First-principles data

| Compound | Symmetry | Functional | Elastic Debye temperature [K] |
|---|---|---|---|
| WRh3 | Pmmn, No. 59 | DFT-PBEsol | 449.7 |
| ordered Hg2NI0.75Cl0.25 | P-3m1, No. 164 | PET-OMat-S (machine-learned potential) | 159.1 |
| MgCuSiO4 | Imma, No. 74 | MACE-MPA-0 (machine-learned potential) | 600.1 |
| Zr2MoSi2 | P4/mbm, No. 127 | DFT-PBEsol | 536.5 |
| FrCsH2O2 | Cm, No. 8 | PET-MAD-S 1.6 (machine-learned potential) | 195.6 |
| Rh6CuAl5 | Cmmm, No. 65 | DFT-PBEsol | 500.2 |
| ordered Mg0.5Hg0.5Se0.25Te0.75 | Pm, No. 6 | PET-MAD-S 1.6 (machine-learned potential) | 154.9 |
| LaAl | Cmcm, No. 63 | DFT-HSE06 | 295.2 |